C on Hf's site in HfZrO4 [P21] (an ordered alloy) was studied in DD-RSH-CAM (remark: a charge may not be stable), where its 0–0 transition energy for electron capture starting from charge state +1 equals 5.04 eV, its relaxation energy E_rel (electron capture, initial charge +1) equals 1.42 eV, its avg. phonon energy (e⁻ capture at q = +1) equals 56 meV, its lower bound on the HR factor for electron capture at charge +1 equals 25.2, its classical ΔE_b for nonradiative electron capture at charge +1 equals 2.30 eV and its free-to-bound emission peak (radiative electron capture, initial q = +1) equals 3.62 eV.